compound; space group; case; theory; work function [eV]
FeCoB; #69; (110)-oriented surface, 7.1 Å thick film; r²SCAN; 4.26